Simulation summary

## amorphous Ba0.6Al0.4O1.2 on InGaAs2
dielectric-dependent PBE0 results
remark: a learned potential made the glass; this method failed its lab check
calculated Eg,ins: 5.358 eV

## SnxZr1−xO2 (x = 0.9)/single-layer molybdenum diselenide interface
dielectric-dependent PBE0 results
remark: a learned potential made the glass; this method failed its lab check
calculated Eg,ins: 3.485 eV

## lutetium oxide/indium antimonide interface
dielectric-dependent PBE0 results
remark: a learned potential made the glass; this method failed its lab check
calculated Eg,ins: 5.494 eV

## Nb0.9Er0.1O1.75N0.44/4H-SiC interface
dielectric-dependent PBE0 results
remark: a learned potential made the glass; 4f levels left out
calculated Eg,ins: 3.813 eV

## lanthanum scandate/gallium nitride interface
dielectric-dependent PBE0 results
remark: a learned potential made the glass
calculated Eg,ins: 5.455 eV

## Nb2Zr2O9/single-layer tungsten diselenide interface
dielectric-dependent PBE0 results
remark: a learned potential made the glass; this method failed its lab check
calculated Eg,ins: 5.343 eV

## Be0.9Ta0.1O1.15/4H-SiC interface
dielectric-dependent PBE0 results
remark: a learned potential made the glass
calculated Eg,ins: 7.584 eV

## Ti0.6Ca0.4O1.16N0.29/gallium nitride interface
dielectric-dependent PBE0 results
remark: a learned potential made the glass
calculated Eg,ins: 4.098 eV

## tin dioxide/4H-SiC interface
dielectric-dependent PBE0 results
remark: a learned potential made the glass
calculated Eg,ins: 2.888 eV

## Zr0.9La0.1O1.42N0.35/single-layer tungsten disulfide interface
dielectric-dependent PBE0 results
remark: a learned potential made the glass; this method failed its lab check
calculated Eg,ins: 4.137 eV

## amorphous Si0.9Sc0.1O1.95 on InAlAs2
dielectric-dependent PBE0 results
remark: a learned potential made the glass; this method failed its lab check
calculated Eg,ins: 9.127 eV

## HfxSi1−xO2 (x = 0.9)/indium phosphide interface
dielectric-dependent PBE0 results
remark: a learned potential made the glass; this method failed its lab check
calculated Eg,ins: 6.478 eV

## Zr0.6Dy0.4O1.54N0.17/germanium interface
dielectric-dependent PBE0 results
remark: a learned potential made the glass; this method failed its lab check; 4f levels left out
calculated Eg,ins: 4.697 eV

## Hf0.7Ga0.3O1.85/SiGe3 interface
dielectric-dependent PBE0 results
remark: a learned potential made the glass; this method failed its lab check
calculated Eg,ins: 5.968 eV

## AlO0.6N0.6/indium phosphide interface
dielectric-dependent PBE0 results
remark: a learned potential made the glass; this method failed its lab check
calculated Eg,ins: 4.698 eV

## B2Ti2O7/4H-SiC interface
dielectric-dependent PBE0 results
remark: a learned potential made the glass
calculated Eg,ins: 6.172 eV